First-principles data

According to optB88-vdW on rev-vdW-DF2 geometries, an ordered monolayer of the phosphonic acid C18H39O3P (R-PO(OH)2 → RPO3H* + H*, R = octadecyl, H* on a surface anion) on bare wurtzite ZnO(10-10) (surface density 3.98 molecules per nm², 2 in each cell) (remark: not checked against measurements; a proton has passed between the heads, so the equation gives their average form) has a monolayer formation energy per molecule from the uncoated substrate and the vapor (negative values favorable) of -5.08 eV. According to r²SCAN, polar orthorhombic (Pca21) HfO2 with Lu on 12.5% of the cation sites and Ta on 12.5% of the cation sites (stress-free, one quasi-random Hf24Lu4Ta4O64 cell, single domain, axis 1 the long one and 3 along the polarization as counted from fluorite) (remark: not checked against measurements) has a d33 piezoelectric coefficient of -1.6 pm/V, a d31 piezoelectric coefficient of -4.9 pm/V, a d32 piezoelectric coefficient of -1.6 pm/V, a d15 piezoelectric coefficient of -3.9 pm/V, a d24 piezoelectric coefficient of 7.3 pm/V and a piezoelectric strain coefficient d33,f of a laterally clamped film, along c of -3.41 pm/V.